First-principles data

## alpha-alumina, Ge-O pair (Ge$_\text{Al}$–O$_\text{i}$), charge 0, spin 1/2, about C1 symmetry, nucleus: Al with 7 O at 1.85 to 2.15 Å, 1.87 Å from the atom with the most spin
r²SCAN on HSE06 geometries results
remark: this charge is never the stable one
²⁷Al quadrupolar coupling constant: 2.28 MHz
spin-up minus spin-down electron count in the atom's Voronoi cell: -0.007 electrons

## reaction [Al(H$_{2}$O)$_{6}$]³⁺ + C$_{6}$H$_{15}$NO$_{3}$ ⇌ [Al(C$_{6}$H$_{15}$NO$_{3}$)(H$_{2}$O)$_{5}$]³⁺ + H$_{2}$O in aqueous solution, ligand, in any protonation state: triethanolamine
ωB97M-V/SMD//B3LYP-D4 with 12 explicit outer waters results
remark: this method missed its lab check; the method's mean absolute error on like measurements is 2.5 log units
common logarithm of the equilibrium binding constant at 25 °C: 7.4
standard free energy of reaction (ΔG°_r, 25 °C): -42.4 kJ mol⁻¹

## amorphous ternary oxide containing gallium and zinc in a mole ratio of 1 to 1, O atom (bonded to 2 Ga and 1 Zn; 2.78 Å from the defect) at an O vacancy (charge 0; the missing O was bonded to 2 Ga and 1 Zn; nearest metals Ga at 1.2 Å, Ga at 1.7 Å, Zn at 2.7 Å, Ga at 3.1 Å and Zn at 3.3 Å)
HSE06 on r²SCAN geometries results
remark: such values missed their lab check; a learned potential made the glass
¹⁷O quadrupolar coupling constant C_Q: 5.39 MHz

## monoclinic zirconia, As on the O site (AsO), mean over crystal directions, 1×10²⁰ cm⁻³ defects of net charge +5, arsenic displaced on relaxation to a quasi-interstitial position by the empty threefold oxygen site, scattering by free electrons and holes omitted
HSE06 (partly with r²SCAN force constants) + T-matrix and Boltzmann transport results
remark: the same calculation in r2SCAN missed its lab check on dopants that give free carriers; the defect's scattering is probably a little low; the host's anharmonic force constants fit less well than usual
relative decrease in lattice thermal conductivity κ$_{L}$ at room temperature: 32 %
added lattice thermal resistivity Δ(1/κ$_{L}$) at room temperature: 45 m K/kW

## InGaZnO$_{4}$ (amorphous), reaction In-O + H2 → In-H + H-O of one molecule with one In-O bond, one representative site: d(In–O) = 2.26 Å, attacked In neighbors 6 O, leaving O neighbors 2 Zn + 2 In, ∠In–O–X = 90°, 99°, 132° from this bond
transition-state theory on r²SCAN+rVV10 results
remark: not checked against measurements; a learned potential made the glass; may be several orders of magnitude too high; the search is unsure in glasses with a metal; reducing the cations instead may be far more favourable; no tunnelling or back reaction
base-10 logarithm of the unimolecular rate constant in s⁻¹ for reaction of the pre-reactive complex at 25 °C: 0.3
log10 of the reaction rate per bond in s⁻¹ at 25 °C, in equilibrium with the gas at 1 bar: -22.0

## a shorted capacitor of tetragonal (P42/nmc) Hf0.5Zr0.5O2 (100) between Pt(110) electrodes, 8 cation planes thick, ordered alloy, clamped to the polar phase's lattice, pseudocubic indices, fourfold axis in the plane along the polar phase's long axis, fcc Pt strained to fit the film, abrupt single-domain model
LDA on r²SCAN+rVV10 geometries results
remark: not checked against measurements; the electrode is strained by up to 5.7%; an electrode reconstructed; an electrode reconstructed in the reference capacitor
change in the capacitor's total energy on going from the polar film to this phase: 28 meV per formula unit
interface-and-field contribution to the energy relative to the polar capacitor: -0.29 J/m^2

## Ti$_{3}$AlC–monoclinic HfO$_{2}$–Ti$_{3}$AlC junction with all three layers (001)-oriented, Ti atom (bonded to 1 H at 1.81 Å, 1 C at 2.16 Å and 3 Al at 2.67 to 2.83 Å; bonded to the added H; in the electrode's outer plane) at H on O's site (1.6 Å into the monoclinic HfO2(001) from the electrode's outer plane) in a stack
PBEsol ΔSCF on r²SCAN geometries results
remark: atoms' shifts narrowly missed their lab check; one small model of the interface; the stack's own moments are left out
Ti 2p3/2 BE (vs. E$_{F}$, calibrated to one measured line): 454.78 eV
Ti 2p BE shift vs. the mean BE inside the defect-free electrode: 0.19 eV
initial-state term of the Ti 2p XPS chemical shift, measured from the mean peak position within the electrode of the model without the defect: 0.26 eV
Ti 2p CLS, final-state part (ref. electrode interior mean, no defect): -0.07 eV

## bilayer of H-WSTe (S-W-Te from the bottom) in AbA BcB stacking, stacking written from the bottom layer up, anion sites capitalized
optB86b-vdW results
remark: not checked against measurements; rough, as the gap is nearly or fully closed
electrostatic potential jump from the vacuum below to the vacuum above: 2542.3 mV
interlayer shear frequency ω$_{S}$ in the rigid-layer model: 16.7 cm-1
ω$_{LBM}$ (rigid layers): 25.8 cm-1

## LaCu2Si2 (I4/mmm), averaged over orientations, single crystal with fully diffuse surfaces
PBEsol + a Boltzmann size-effect model results
remark: not checked against measurements; its bulk resistivity comes from a calculation that missed its lab check
resistivity at 295 K for a film thickness of 5 nm: 26.0 μΩ cm
resistivity at 295 K for a film thickness of 10 nm: 19.3 μΩ cm
resistivity at 295 K for a film thickness of 20 nm: 15.5 μΩ cm
resistivity at 295 K for a film thickness of 50 nm: 13.3 μΩ cm

## bare GaN(10-10), B atom (in B2H6; bonded to 3 H, and to N of the surface) of reacted B2H6 (rearranged), coverage 1.01 per nm²
r²SCAN ΔSCF on r²SCAN+rVV10 geometries results
remark: not checked against measurements; other products may be lower
B 1s binding energy minus that of B bonded to 4 H and B in gaseous B$_{2}$H$_{6}$: -2.24 eV
B 1s BE shift due to initial-state effects (ref. B bound to 4 H and B in B$_{2}$H$_{6}$ vapour): -0.13 eV
B 1s BE shift due to final-state effects (ref. B bound to 4 H and B in B$_{2}$H$_{6}$ vapour): -2.11 eV

## Cu (Fm-3m), ordered alloy with La on 1 of 16 Cu sites, neutral Cu15La cell of symmetry Im-3m
DFT (PBEsol) results
mean lattice parameter ⟨a⟩ (host-cell basis): 3.702 angstrom

## hydroxylated MgO(111), with 13.1 bridging OH per nm², after adsorbing 8.7 HCl per nm², 0.92 nm² cell
r²SCAN+rVV10 results
remark: a rebuilt layer, which a real surface needn't reach
q_O from Bader analysis before modification, averaged over surface O that will bond to 1 added H: -1.55 e
mean QTAIM (Bader) atomic charge of surface O in the modified surface, 1 added H attached: -1.42 e
initial mean bond distance to back-bonded Mg neighbors, intact bonds, for surface O that takes up 1 added H: 2.068 angstrom
mean d(O–Mg) of intact back bonds, post-modification, surface O with 1 added H: 2.163 angstrom

## hydroxylated wurtzite ZnO(10-10), with 3.0 terminal OH, 3.0 bridging OH and 3.0 H2O per nm², N atom (in C6H18N3Sn; bonded to 2 C and Sn; accepting an H bond from O) of the adsorbed product of the step O-H* + Sn(NMe2)4 → O-Sn(NMe2)3* + HNMe2, coverage 0.75 per nm²
r²SCAN on r²SCAN+rVV10 geometries results
remark: the product may have lower forms
ground-state partial charge on N from Bader analysis: -1.23 e
net Bader charge of the core-ionized nitrogen atom, core-hole charge included: -1.18 e
core-hole-induced increase in the adsorbate's Bader electron count (overestimates CT): 0.20

## clean ($\bar{1}$11) surface of monoclinic HfO$_{2}$, one impact of a neutral 25 eV Kr atom, incidence along the surface normal, impact parameter 0.80 Å with respect to O at 1.2 Å depth and 1.59 Å with respect to Hf at 1.2 Å depth, surface temperature 0 K, depth counted downward from the top host atom
r²SCAN molecular dynamics results
remark: one trajectory, not a mean
potential energy change ΔV at 48.9 fs along the trajectory: 12.69 eV
potential energy change ΔV at 69.3 fs along the trajectory: 14.43 eV
potential energy change ΔV at 138.4 fs along the trajectory: 15.51 eV
potential energy change ΔV at 186.4 fs along the trajectory: 12.19 eV
potential energy change ΔV at 234.4 fs along the trajectory: 10.00 eV
potential energy change ΔV at 280.3 fs along the trajectory: 8.42 eV

## luzonite Ga3AlAs4 (P-43m), interstitial Mg, an ordered alloy
HSE06 hybrid DFT results
remark: the guest may have taken a host atom's site
Mg–As nearest-neighbour bond length for charge 0: 2.44 angstrom

## amorphous In-Ga oxide (In:Ga = 1:5), O atom (bonded to 3 Ga; 3.23 Å from the defect) at an O vacancy (charge +2; the missing O was bonded to 3 Ga; nearest metals Ga at 2.1 Å, Ga at 2.5 Å, Ga at 2.8 Å, Ga at 3.1 Å and Ga at 3.2 Å)
LAK on r²SCAN geometries results
remark: such values missed their lab check; a learned potential made the glass
¹⁷O quadrupolar coupling constant C_Q: 4.73 MHz

## H-terminated Si(110) (one H per surface Si atom), etch step F2(g) → F (on a further Si and its neighbour Si) + F (on the site's own Si), with the surface's Si-Si parted (the first reaction of F2 near the Si-Si chain bond of (*Si)(*SiH)SiF2; once the site has reacted with 1 HF), 1.25 nm² supercell
HSE06-D3(BJ)//r²SCAN+rVV10 results
remark: its k-points omit Γ, so the gap may be too wide
theoretical thin-slab energy gap before the reaction step, taking surface states into account: 2.49 eV
vacuum-aligned HOMO level of the starting slab: -5.75 eV
lowest unoccupied level of the slab relative to the vacuum level before reaction: -3.26 eV
theoretical electronic band gap of the product-adsorbed thin slab, with surface states included: 2.34 eV

## amorphous ternary oxide containing indium and zinc in a mole ratio of 2 to 1, Zn atom (bonded to 4 O; 3.78 Å from the defect) at an O vacancy holding one H (charge +1; as H on metal; the missing O was bonded to 3 In; nearest metals In at 1.7 Å, In at 2.0 Å, In at 3.3 Å, Zn at 3.5 Å and In at 3.6 Å)
r2SCAN meta-GGA results
remark: such values missed their lab check; a learned potential made the glass; includes a lasting rearrangement of the glass
nuclear quadrupole coupling constant C_Q of ⁶⁷Zn: 16.9 MHz
EFG asymmetry parameter η: 0.63

## anatase titanium dioxide (I4$_{1}$/amd), Co on the Ti site (CoTi), charge 0, spin 1/2, about C2v symmetry, nucleus: Ti with 6 O at 1.94 to 1.96 Å, 3.74 Å from the atom with the most spin, mean of 2 alike
HSE06 hybrid DFT results
remark: not checked against measurements; a lower, rearranged state exists
⁴⁷Ti QCC: 10.4 MHz
EFG asymmetry parameter η: 0.16

## gaseous WF6(thf)⁻, doublet, in loosely held pieces, anion of: hexafluoro(tetrahydrofuran)tungsten
ωB97X-D3(BJ) results
energy of zero-point vibrations: 3.552 eV

## hexagonal lanthanum oxide, Al-vacancy pair (AlLa–VO), charge +1, at a 6-fold site of O, C1 but nearly Cs symmetry, local vibrational mode: the 3rd highest of 4, mostly of atoms other than the defect's Al
r2SCAN meta-GGA results
remark: its lab check passed, but had no case like this
harmonic vibrational frequency: 657 cm-1
harmonic wavenumber after ¹⁶O → ¹⁸O isotopic substitution of one oxygen atom 1.81 Å from the defect's aluminum: 644 cm-1

## gaseous Ir(PH2)F5
PW6B95-D3(BJ)//ωB97X-D3(BJ) results
remark: spin-contaminated; a ground state's spin is unsure; a species has a lower, rearranged form; strong spin-orbit coupling is left out
energy of the quartet relative to the doublet: 2.2 kJ/mol

## ZnSnO$_{3}$ (amorphous), reaction Sn-O + NH3 → Sn-NH2 + H-O of one molecule with one Sn-O bond, one reaction site chosen for a low transition state: 1.96 Å bond, attacked Sn 5-fold coordinated by O, leaving O linked to 1 Sn and 2 Zn, making angles of 110° and 112° with the bond
r²SCAN+rVV10 results
remark: barely checked against measurements; a learned potential made the glass; other bonds change too; probably about 0.2 eV too low, to judge by coupled cluster on molecules; the search is unsure in glasses with a metal; the attacked bond doesn't fully break; a higher saddle may lie on the way
E$_{TS}$ − E(lowest state of the molecule beside the bond): 0.54 eV

## gaseous Ta(SiH3)(CO)4
ωB97M-V//ωB97X-D3(BJ) results
multiplicity of the electronic ground state: 1

## non-crystalline In–Ga–Zn oxide with [In]:[Ga]:[Zn] = 5:1:6, O atom (bonded to 2 In, 1 Ga and 1 Zn; 3.07 Å from the defect) at an O vacancy (charge 0; the missing O was bonded to 3 In; nearest metals In at 1.5 Å, In at 2.2 Å, In at 2.6 Å, In at 3.5 Å and Zn at 3.5 Å)
r2SCAN meta-GGA results
remark: not checked against measurements; a learned potential made the glass; includes a lasting rearrangement of the glass; with the core hole its sign may differ
initial-state O 1s core-level shift (CLS) from the mean O binding energy in the defect-free film: 0.34 eV
initial-state O 1s core-level binding energy shift relative to the same atom in the defect-free structure: -0.05 eV

## substitutional In on the As site near the In-terminated InAs(001) surface covered with HfO$_{2}$, 5.0 Å into the InAs from interface 2, the lower cation-terminated (001) face of InAs against HfO2, at a site bonded to 4 In
HSE06 hybrid DFT results
remark: one site in one model; this method missed its lab check
isotropic HFCC (115In) of the atom with the largest spin population, charge state +1: -156.2 MHz

## Si–O bond scission in aqueous SiF$_{3}$-OSi(OSiH$_{3}$)$_{3}$, a molecular model of SiO$_{2}$, by H2O with the aid of H$_{3}$PO$_{4}$, extra explicit waters: 3, etchant: 1 M, mechanism: associative
r²SCAN-D4/SMD//B3LYP-D4 results
remark: this method missed its lab check; in ωB97M-V/SMD it lies below a neighboring minimum, so is no barrier from that side
relative free energy of TS3 (2 H transfers, 25 °C, isolated reactants = 0): 13.9 kJ mol⁻¹

## 3C-SiC (F-43m), Cu on Si's site, 3C polytype, charge -1, spin 1, about C3v symmetry, nucleus: Si with 4 C at 1.84 to 1.90 Å, 3.13 Å from the atom with the most spin, mean of 3 alike
HSE06 hybrid DFT results
remark: the isotropic part lacks core polarization
eigenvalue of A(²⁹Si) closest to zero: 9.17 MHz
intermediate-magnitude principal value of the ²⁹Si hyperfine tensor: 9.47 MHz
largest-magnitude principal value of the ²⁹Si hyperfine tensor: 9.97 MHz

## polar orthorhombic (Pca21) Hf$_{0.5}$Zr$_{0.5}$O$_{2}$ with Er on 6.25% of the cation sites and compensating vacancies on 1.56% of the O sites, film orientation (111), biaxial strain -2%, one Hf$_{15}$Zr$_{15}$Er$_{2}$O$_{63}$ SQS, switching path: uniform, via Pbcm, oxygen through the cation planes
DFT (PBEsol) results
remark: the same calculation in r2SCAN+rVV10 missed its lab check; real films switch at far lower fields
intrinsic coercive field from the maximum slope of the switching path, forward: 16.4 MV/cm
intrinsic switching field from the maximum slope of the energy path, backward: 15.1 MV/cm

## amorphous ternary oxide containing gallium and zinc in a mole ratio of 5 to 1, O atom (bonded to 3 Ga; 2.90 Å from the defect) at interstitial H (charge -1; as a hydroxyl; nearest metals Ga at 2.4 Å, Ga at 2.5 Å, Ga at 2.6 Å, Ga at 2.6 Å and Ga at 2.9 Å)
LAK on r²SCAN geometries results
remark: such values missed their lab check; a learned potential made the glass; metals trap two of the electrons; includes a lasting rearrangement of the glass
¹⁷O quadrupolar coupling constant C_Q: 5.19 MHz

## sinoite (disilicon dinitride oxide), Cr on the Si site (CrSi), charge -1, spin 3/2, about C1 symmetry, nucleus: N with 2 Si at 1.67 to 1.68 Å and 1 Cr at 1.91 Å, 1.91 Å from the atom with the most spin
HSE06 hybrid DFT results
integrated p spin density inside the atomic PAW sphere: -0.005 electrons

## W(P) Σ3 (112)/[1$\bar{1}$0] symmetric tilt grain boundary, bcc W host with P at the boundary, one solute per 0.74 nm² of GB, occupying the most loosely packed W site
r2SCAN meta-GGA results
remark: this method missed its lab check
segregation energy relative to a substitutional site in bulk W (negative = favorable segregation): -0.19 eV